Simulation summary

DFT (r2SCAN) gives the Zr<sub>Sc</sub>–H<sub>i</sub> pair in cubic O<sub>3</sub>Sc<sub>2</sub> (No. 206) (charge 0, C1 symmetry, local vibrational mode: the 3rd highest of 3) a fractional contribution of the defect's hydrogen atom to the kinetic energy of the mode of 0.84, a squared amplitude of the normalised mass-weighted eigenvector on one O atom at a distance of 2.45 Å from the defect H of 0.03, a squared amplitude of the normalised mass-weighted eigenvector on one O atom at a distance of 2.31 Å from the defect H of 0.02, a squared amplitude of the normalised mass-weighted eigenvector on one O atom at a distance of 2.30 Å from the defect H of 0.02, a squared amplitude of the normalised mass-weighted eigenvector on one O atom at a distance of 2.29 Å from the defect H of 0.02 and a vibration angle of the defect's H atom from a ⟨111⟩ direction of 6 degrees.